compound  case  theory  remark  result
a-InGaZnO (In:Ga:Zn = 2:1:1) with one O atom replaced by N  on O site, pre-defect bond distances 1.98 Å to Zn and 2.07/2.15/2.28 Å to In  DFT (r2SCAN)  a learned potential made the glass; not checked against measurements, and a related check on crystals missed; one site in one model  reaction energy of filling the O vacancy (negative if favourable) (from ½N2, charge 0 when empty and -1 when filled, Fermi level at the conduction band minimum) 1.38 eV; reaction energy of filling the O vacancy (negative if favourable) (from ½N2, charge +2 when empty and -1 when filled, Fermi level at the conduction band minimum) 1.41 eV
a-InGaZnO (In:Ga:Zn = 1:4:1) with one O atom replaced by N  O site originally coordinated by two Ga at 1.81 and 1.91 Å and one In at 2.12 Å  HSE06 (relaxed in HSE06)  a learned potential made the glass; not checked against measurements, and a related check on crystals missed; one site in one model  reaction energy of filling the O vacancy (negative if favourable) (from ½N2, charge 0 when empty and -1 when filled, Fermi level at the conduction band minimum) -0.51 eV; reaction energy of filling the O vacancy (negative if favourable) (from ½N2, charge +2 when empty and -1 when filled, Fermi level at the conduction band minimum) 0.16 eV
a-InGaZnO (In:Ga:Zn = 5:1:3) with one O atom replaced by F  on O site, pre-defect bond distances 2.06 Å to Zn and 2.09/2.12/2.46 Å to In  DD-PBE0  a learned potential made the glass; not checked against measurements; one site in one model  reaction energy of filling the O vacancy (negative if favourable) (from ½F2, charge 0 when empty and +1 when filled, Fermi level at the conduction band minimum) -4.24 eV
substitutional fluorine impurity (F_O) in an amorphous oxide of In and Zn in the atomic ratio 5:1  site: O, original coordination: 4 In (2.08, 2.17, 2.28, 2.29 Å)  HISS  a learned potential made the glass; not checked against measurements; one site in one model  reaction energy of filling the O vacancy (negative if favourable) (from ½F2, charge +2 when empty and +1 when filled, Fermi level at the conduction band minimum) -3.77 eV
low-density amorphous InGaZnO₄ (5.24 g/cm³) with one O atom replaced by F  on a host O site, original nearest neighbours Zn (1.99 Å), Zn (2.00 Å), In (2.05 Å) and In (2.16 Å)  hybrid DFT (HSE06)  a learned potential made the glass; not checked against measurements; one site in one model  reaction energy of filling the O vacancy (negative if favourable) (from ½F2, charge 0 when empty and +1 when filled, Fermi level at the conduction band minimum) -3.71 eV; reaction energy of filling the O vacancy (negative if favourable) (from ½F2, charge +2 when empty and +1 when filled, Fermi level at the conduction band minimum) -4.16 eV
F on O's site in amorphous In-Ga oxide (In:Ga = 2:1)  at an O site originally bonded to Ga at 1.81 Å, In at 2.14 Å, In at 2.28 Å  HISS  a learned potential made the glass; not checked against measurements; one site in one model  reaction energy of filling the O vacancy (negative if favourable) (from ½F2, charge 0 when empty and +1 when filled, Fermi level at the conduction band minimum) -4.87 eV; reaction energy of filling the O vacancy (negative if favourable) (from ½F2, charge +2 when empty and +1 when filled, Fermi level at the conduction band minimum) -4.60 eV
a-InGaZnO (In:Ga:Zn = 1:2:1) with one O atom replaced by F  where the host O had bonds of 1.99, 2.16, 2.18 and 2.23 Å to Zn, In, Ga and In, respectively  HISS  a learned potential made the glass; not checked against measurements; one site in one model  reaction energy of filling the O vacancy (negative if favourable) (from ½F2, charge 0 when empty and +1 when filled, Fermi level at the conduction band minimum) -4.75 eV; reaction energy of filling the O vacancy (negative if favourable) (from ½F2, charge +2 when empty and +1 when filled, Fermi level at the conduction band minimum) -6.08 eV
a-InGaZnO (In:Ga:Zn = 5:1:6) with one O atom replaced by F  first coordination shell of the O site before defect formation: Zn 2.02 Å, In 2.14 Å, Zn 2.24 Å, In 2.36 Å  hybrid DFT (HSE06)  a learned potential made the glass; not checked against measurements; one site in one model  reaction energy of filling the O vacancy (negative if favourable) (from ½F2, charge 0 when empty and +1 when filled, Fermi level at the conduction band minimum) -4.41 eV; reaction energy of filling the O vacancy (negative if favourable) (from ½F2, charge +2 when empty and +1 when filled, Fermi level at the conduction band minimum) -4.23 eV
F on O's site in amorphous In-Zn oxide (In:Zn = 1:2)  at an O site originally bonded to In at 2.11 Å, In at 2.13 Å, In at 2.26 Å, In at 2.32 Å  HISS  a learned potential made the glass; not checked against measurements; one site in one model; includes a lasting rearrangement of the glass  reaction energy of filling the O vacancy (negative if favourable) (from ½F2, charge 0 when empty and +1 when filled, Fermi level at the conduction band minimum) -4.26 eV; reaction energy of filling the O vacancy (negative if favourable) (from ½F2, charge +2 when empty and +1 when filled, Fermi level at the conduction band minimum) -5.28 eV
substitutional nitrogen impurity (N_O) in an amorphous oxide of In and Zn in the atomic ratio 2:1  per-site values, averaged  HISS  a learned potential made the glass; not checked against measurements, and a related check on crystals missed  reaction energy of filling the O vacancy (negative if favourable) (from ½N2, charge +2 when empty and -1 when filled, Fermi level at the conduction band minimum) 0.99 eV
a-InGaZnO (In:Ga:Zn = 3:1:1) with one O atom replaced by N  on O site, pre-defect bond distances 1.87 Å to Ga and 2.18/2.25/2.30 Å to In  DD-PBE0  a learned potential made the glass; not checked against measurements, and a related check on crystals missed; one site in one model  reaction energy of filling the O vacancy (negative if favourable) (from ½N2, charge 0 when empty and -1 when filled, Fermi level at the conduction band minimum) -0.07 eV; reaction energy of filling the O vacancy (negative if favourable) (from ½N2, charge +2 when empty and -1 when filled, Fermi level at the conduction band minimum) -0.94 eV
nitrogen substituting for oxygen in amorphous Ga₂O₃  O site, originally CN = 3 with r(O–Ga) = 1.82, 1.84, 1.89 Å  DD-PBE0  a learned potential made the glass; not checked against measurements, and a related check on crystals missed; one site in one model  reaction energy of filling the O vacancy (negative if favourable) (from ½N2, charge 0 when empty and -1 when filled, Fermi level at the conduction band minimum) -1.49 eV; reaction energy of filling the O vacancy (negative if favourable) (from ½N2, charge +2 when empty and -1 when filled, Fermi level at the conduction band minimum) -3.78 eV
a-InGaZnO (In:Ga:Zn = 4:1:1) with one O atom replaced by F  O site with Ga–O = 1.82 Å and In–O = 2.11, 2.17 Å before defect formation  DFT (r2SCAN)  a learned potential made the glass; not checked against measurements; one site in one model  reaction energy of filling the O vacancy (negative if favourable) (from ½F2, charge 0 when empty and +1 when filled, Fermi level at the conduction band minimum) -5.24 eV; reaction energy of filling the O vacancy (negative if favourable) (from ½F2, charge +2 when empty and +1 when filled, Fermi level at the conduction band minimum) -3.96 eV
substitutional fluorine impurity (F_O) in an amorphous oxide of In and Ga in the atomic ratio 1:5  site: O, original coordination: 4 Ga (1.89, 1.93, 2.06, 2.28 Å)  DD-PBE0  a learned potential made the glass; not checked against measurements; one site in one model; includes a lasting rearrangement of the glass  reaction energy of filling the O vacancy (negative if favourable) (from ½F2, charge 0 when empty and +1 when filled, Fermi level at the conduction band minimum) -4.40 eV; reaction energy of filling the O vacancy (negative if favourable) (from ½F2, charge +2 when empty and +1 when filled, Fermi level at the conduction band minimum) -5.02 eV
N on O's site in amorphous In-Ga-Zn oxide (In:Ga:Zn = 3:2:1)  at an O site originally bonded to Ga at 1.85 Å, Ga at 1.88 Å, In at 2.20 Å  DD-PBE0  a learned potential made the glass; not checked against measurements, and a related check on crystals missed; one site in one model  reaction energy of filling the O vacancy (negative if favourable) (from ½N2, charge 0 when empty and -1 when filled, Fermi level at the conduction band minimum) -0.24 eV; reaction energy of filling the O vacancy (negative if favourable) (from ½N2, charge +2 when empty and -1 when filled, Fermi level at the conduction band minimum) -0.23 eV
substitutional fluorine impurity (F_O) in an amorphous oxide of Ga and Zn in the atomic ratio 1:2  O site originally coordinated by two Ga at 1.83 and 1.85 Å and one Zn at 1.99 Å  DFT (r2SCAN)  a learned potential made the glass; not checked against measurements; one site in one model  reaction energy of filling the O vacancy (negative if favourable) (from ½F2, charge 0 when empty and +1 when filled, Fermi level at the conduction band minimum) -4.26 eV; reaction energy of filling the O vacancy (negative if favourable) (from ½F2, charge +2 when empty and +1 when filled, Fermi level at the conduction band minimum) -5.29 eV
F on O's site in amorphous Ga-Zn oxide (Ga:Zn = 1:1)  at an O site originally bonded to Ga at 1.83 Å, Zn at 1.97 Å, Zn at 2.07 Å, Zn at 2.31 Å  hybrid DFT (HSE06)  a learned potential made the glass; not checked against measurements; one site in one model  reaction energy of filling the O vacancy (negative if favourable) (from ½F2, charge 0 when empty and +1 when filled, Fermi level at the conduction band minimum) -4.00 eV; reaction energy of filling the O vacancy (negative if favourable) (from ½F2, charge +2 when empty and +1 when filled, Fermi level at the conduction band minimum) -5.96 eV
a-InGaZnO (In:Ga:Zn = 1:1:4) with one O atom replaced by N  site: O, original coordination: 4 Zn (1.99, 2.03, 2.04, 2.09 Å)  DFT (r2SCAN)  a learned potential made the glass; not checked against measurements, and a related check on crystals missed; one site in one model  reaction energy of filling the O vacancy (negative if favourable) (from ½N2, charge 0 when empty and -1 when filled, Fermi level at the conduction band minimum) -0.18 eV; reaction energy of filling the O vacancy (negative if favourable) (from ½N2, charge +2 when empty and -1 when filled, Fermi level at the conduction band minimum) -0.02 eV
substitutional nitrogen impurity (N_O) in an amorphous oxide of In and Ga in the atomic ratio 1:1  O site with Ga–O = 1.83 Å and In–O = 2.09, 2.10 Å before defect formation  DFT (r2SCAN)  a learned potential made the glass; not checked against measurements, and a related check on crystals missed; one site in one model  reaction energy of filling the O vacancy (negative if favourable) (from ½N2, charge 0 when empty and -1 when filled, Fermi level at the conduction band minimum) 0.39 eV; reaction energy of filling the O vacancy (negative if favourable) (from ½N2, charge +2 when empty and -1 when filled, Fermi level at the conduction band minimum) 1.41 eV
a-InGaZnO (In:Ga:Zn = 10:1:1) with one O atom replaced by F  O site, originally CN = 3 with r(O–In) = 2.07, 2.10, 2.16 Å  HISS  a learned potential made the glass; not checked against measurements; one site in one model  reaction energy of filling the O vacancy (negative if favourable) (from ½F2, charge 0 when empty and +1 when filled, Fermi level at the conduction band minimum) -4.98 eV; reaction energy of filling the O vacancy (negative if favourable) (from ½F2, charge +2 when empty and +1 when filled, Fermi level at the conduction band minimum) -4.91 eV
F on O's site in amorphous In-Zn oxide (In:Zn = 1:3)  at an O site originally bonded to Zn at 1.97 Å, Zn at 1.99 Å, Zn at 2.06 Å, In at 2.22 Å  DFT (r2SCAN)  a learned potential made the glass; not checked against measurements; one site in one model  reaction energy of filling the O vacancy (negative if favourable) (from ½F2, charge 0 when empty and +1 when filled, Fermi level at the conduction band minimum) -5.25 eV; reaction energy of filling the O vacancy (negative if favourable) (from ½F2, charge +2 when empty and +1 when filled, Fermi level at the conduction band minimum) -4.42 eV
a-InGaZnO (In:Ga:Zn = 3:1:2) with one O atom replaced by N  on O site, pre-defect bond distances 1.95 Å to Ga and 2.08/2.19/2.27 Å to In  HISS  a learned potential made the glass; not checked against measurements, and a related check on crystals missed; one site in one model  reaction energy of filling the O vacancy (negative if favourable) (from ½N2, charge 0 when empty and -1 when filled, Fermi level at the conduction band minimum) 0.33 eV; reaction energy of filling the O vacancy (negative if favourable) (from ½N2, charge +2 when empty and -1 when filled, Fermi level at the conduction band minimum) -1.82 eV
a-InGaZnO (In:Ga:Zn = 1:3:2) with one O atom replaced by N  on O site, pre-defect bond distances 1.89 Å to Ga and 1.99/1.99/2.00 Å to Zn  DFT (r2SCAN)  a learned potential made the glass; not checked against measurements, and a related check on crystals missed; one site in one model  reaction energy of filling the O vacancy (negative if favourable) (from ½N2, charge 0 when empty and -1 when filled, Fermi level at the conduction band minimum) 0.05 eV; reaction energy of filling the O vacancy (negative if favourable) (from ½N2, charge +2 when empty and -1 when filled, Fermi level at the conduction band minimum) 1.00 eV
substitutional chlorine impurity (Cl_O) in an amorphous oxide of Ga and Zn in the atomic ratio 5:1  O site, originally CN = 3 with r(O–Ga) = 1.83, 1.84, 1.92 Å  DFT (r2SCAN)  a learned potential made the glass; not checked against measurements; one site in one model  reaction energy of filling the O vacancy (negative if favourable) (from ½Cl2, charge 0 when empty and +1 when filled, Fermi level at the conduction band minimum) -0.20 eV; reaction energy of filling the O vacancy (negative if favourable) (from ½Cl2, charge +2 when empty and +1 when filled, Fermi level at the conduction band minimum) -2.20 eV